DFT results

At the DFT (r2SCAN) level, rhombohedral BaRh₁₂P₆ in R3̄m, rhombohedral shows a states at the Fermi level of 0.54 per eV per atom.